{"formula": "a Si vacancy near the interface of SiO2 on the polar faces of 4H-SiC (model 4)", "case": "1.3 Å into the 4H-SiC from interface 2, the C face, (000-1), of 4H-SiC against SiO2, at a site bonded to 4 C", "xc": "hybrid DFT (HSE06)", "remark": "one site in one model; the defect moves or rebonds away from this site; includes a wider rearrangement of the stack; its rebonding leaves an atom further out short of a bond; not converged with the cell's size; this method missed its lab check", "effective correlation energy U for defect charge q = +1 [eV]": 1.38, "effective correlation energy U for defect charge q = 0 [eV]": -0.21}